When Sc substituting for Ca (site 1 of 2) in two-layer pseudowollastonite (CaSiO3) in C2/c (1 in 6) is calculated with mBEEF, the net spin magnetization integrated over the cell is 1 μ_B and the largest on-site spin moment is 0.761 μ_B.

When Mn substituting for Cu in CuI2O6 in P21 (1 in 4) is calculated with r2SCAN+rVV10, the net spin magnetization integrated over the cell is 7.969 μ_B and the largest on-site spin moment is 4.281 μ_B.

When neutral Te_Pb (site 7 of 7) in orthorhombic Pb7S5SeTe in Imm2 (28-atom host supercell) is calculated with SCAN+rVV10, the net spin magnetization integrated over the cell is 0.000 μ_B and the largest on-site spin moment is 0.000 μ_B.

When In_Pb (site 1 of 2) in rhombohedral Pb2ScLiO6 in R3 (with 7.14% indium) is calculated with TASK, the net spin magnetization integrated over the cell is 1 μ_B and the largest on-site spin moment is 0.148 μ_B.

We ran SOGGA11 on Se_N (3-fold site) in orthorhombic CaN6 in Fddd (with 2.08% selenium) and found that its net spin magnetization integrated over the cell is 1 μ_B and its largest on-site spin moment is 0.265 μ_B.

When Cr_Mg in zinc-blende MgSe in F-43m (with 12.5% chromium) is calculated with Hartree-Fock, the net spin magnetization integrated over the cell is 4 μ_B and the largest on-site spin moment is 3.777 μ_B.

We ran vdW-DF-cx on C_N (site 1 of 4) in monoclinic ordered Sc0.125In0.875N in C2/m (1/16 substitution) (remark: doubtful) and found that its net spin magnetization integrated over the cell is 0.249 μ_B and its largest on-site spin moment is 0.067 μ_B.

We ran AM05 on a neutral N vacancy (3-fold site) in RbLaSiC4N8 in I-4 (30-atom cell) and found that its net spin magnetization integrated over the cell is 1 μ_B and its largest on-site spin moment is 0.362 μ_B.